| Compound | Case | Theory | Remark | Infrared intensity (per cell, summed over both in-plane directions) [km/mol] |
|---|---|---|---|---|
| α-cristobalite SiO2(101) surface with 4.9 single silanol groups per nm² | band of the O-H stretch of hydrogen-bonded OH bonded to Hf (mixed with the O-H stretch of weakly hydrogen-bonded OH bonded to Si; one mode per cell) at the reacting site after the step O-HfBr3* + H2O → O-HfBr2(OH)* + HBr (earlier: HfBr4 binds at O-H and loses Br as HBr), computational cell 1.6 nm² in area | PBEsol | not checked against measurements; the product may have lower forms; rough, from few k-points | 1900 |